First-principles data

orthorhombic Cs2NiAs2 in Cmcm by r2SCAN => formation energy -0.55 eV/atom
trigonal Sc2ZrRu3 in P-3m1 by r2SCAN => formation energy -0.68 eV/atom
rhombohedral Ca2Zr3C2O3 in R-3m by r2SCAN => formation energy -2.29 eV/atom
monoclinic Cu2Ge3As2Te2 in Pc by r²SCAN+rVV10 => formation energy -0.03 eV/atom
rhombohedral ordered GeTe0.5Se0.5 in R3m by rev-vdW-DF2 => formation energy -0.17 eV/atom
trigonal Ti3Ru3AsP2 in P3 by r2SCAN => formation energy -0.99 eV/atom
orthorhombic LaTa3O9 in Pnma by r2SCAN => formation energy -3.31 eV/atom
orthorhombic ScAsS3 in Cmc21 by rev-vdW-DF2 => formation energy -1.06 eV/atom
tetragonal NaCa3Mn4Sn4 in P4mm by r2SCAN => formation energy -0.44 eV/atom
monoclinic HfTi5N6 in C2/m by r2SCAN => formation energy -1.92 eV/atom
tetragonal Pd5TlAs in P4/mmm by r²SCAN+rVV10 => formation energy -0.28 eV/atom
rhombohedral GaGe2SbTe6 in R3 by r²SCAN+rVV10 => formation energy -0.14 eV/atom
trigonal Ca7Si16O39 in P-3 by r2SCAN => formation energy -3.09 eV/atom
tetragonal ZnBe3Se4 in I-42m by r²SCAN+rVV10 => formation energy -0.90 eV/atom
Er4Co3B16 in Pmm2 by r2SCAN => formation energy -0.55 eV/atom
Hg2AuPO4 in Pbam by r2SCAN => formation energy -1.20 eV/atom
orthorhombic MoSb2O6 in Fmm2 by r²SCAN+U => formation energy -1.69 eV/atom
monoclinic Pb2CdMn2Se3Br4 in C2/m by HSEsol => formation energy -0.93 eV/atom
tetragonal TaMo3 in P4/nmm by r2SCAN => formation energy -0.14 eV/atom
orthorhombic NpTa3B4O16 in C222 by r2SCAN => formation energy -2.89 eV/atom
orthorhombic MgBeSb4 in F222 by r²SCAN+rVV10 => formation energy -0.01 eV/atom
rhombohedral Y2Ir3Si in R-3m by r²SCAN+rVV10 => formation energy -1.00 eV/atom
orthorhombic Ba3Al2Si3 in Cmcm by vdW-DF3-opt2 => formation energy -0.42 eV/atom
cubic Ba4Re6O19 in I23 by r2SCAN => formation energy -2.22 eV/atom